Computed values

| Crystal | System | Theory | Remark | Atoms-in-molecules (AIM) charge on I in the ground state [e] | Q_Bader of I (final state, incl. core-hole charge) [e] | Change in adsorbate Bader electron population from the ground state to the core-hole state (overestimates electron transfer) | Full span of initial-state I 3d5/2 XPS shifts within the set of like atoms (highest − lowest) [eV] |
|---|---|---|---|---|---|---|---|
| fully NH-covered TiN(111), with NH on the N sites that continue the bulk lattice | I atom (in I3Ti; bonded to Ti; accepting an H bond from N; one of 3 alike) of the adsorbed product of the step N-H* + TiI4 → N-TiI3* + HI, at a coverage of 1.08/nm² | r2SCAN on r2SCAN+rVV10 geometries | an idealized termination; the product may have lower forms | -0.51 | 0.04 | 0.63 | 0.33 |